Calculated properties

We ran DFT (r2SCAN) on KAsClF3 (#2) and found that its avg. Bader charge (K) is 0.90 e, its avg. Bader charge (As) is 1.97 e, its avg. Bader charge (Cl) is -0.72 e and its avg. Bader charge (F) is -0.72 e.
We ran r²SCAN+rVV10 on BiInTe3 (P21/m) and found that its energy above the hull (EAH) is 109 meV per atom, its crystal binding energy relative to isolated atoms is 2.78 eV/atom, its ρ is 6.01 g cm⁻³ and its formation enthalpy with spin-orbit coupling is -0.193 eV/atom.
When Cs2SnI4Br2 (C2/m) is calculated with r²SCAN+rVV10, the hole effective mass along the b axis is 0.60 m_e, the m_h* (∥ c) is 0.67 m_e and the effective mass of holes normal to the (100) plane is 48 m_e.
When Ti4N3S (P63/mmc) is calculated with DFT (r2SCAN), the plasma frequency ω_p is 3.68 eV, the root-mean-square Fermi velocity is 3.76 ×10⁵ m/s, the product of electrical resistivity ρ and carrier mean free path λ is 14.6 ×10⁻¹⁶ Ω m², the plasma frequency along the direction where it is lowest is 2.91 eV, the largest principal plasma frequency is 4.00 eV and the resistivity–mean free path product along the best axis is 12.5 ×10⁻¹⁶ Ω m².